- CrNbCN(11-20) (R3m, #160), 7.6 Å slab: PBEsol WF 4.10 eV
- lithium superoxide (LiO2) (P21/c, #14), neutral oxygen vacancy defect (VO) (3-fold site), supercell size: 24 atoms: r²SCANh calculated largest energy gap near the Fermi level 3.223 eV, calculated HOMO-LUMO gap 1.533 eV